Simulation summary

1. bare Cu(111) versus hydroxylated monoclinic ZrO2(-111), with 4.5 bridging OH per nm², initial uptake of bis(cyclopentadienyl)dimethylhafnium with no inhibitor, precursor at 10 Pa: transition-state theory on rev-vdW-DF2//r2SCAN+rVV10 (no better than guessing on published processes) (remark: this method missed its lab check on sticking probabilities; first steps on ideal surfaces, not a film's selectivity; the limits are for a further step that takes 1 s or no time; this approach missed its lab check on selectivity; uptake on Cu(111) may be too high) lower bound on the base-10 logarithm of the uptake rate on Cu(111) relative to ZrO2 at 150 °C -9.4, lower bound on the base-10 logarithm of the uptake rate on Cu(111) relative to ZrO2 at 250 °C -7.3, lower bound on the base-10 logarithm of the uptake rate on Cu(111) relative to ZrO2 at 350 °C -5.8, upper bound on log10 of the uptake-rate ratio, Cu(111) to ZrO2, at 150 °C -5.6, upper bound on log10 of the uptake-rate ratio, Cu(111) to ZrO2, at 250 °C -4.5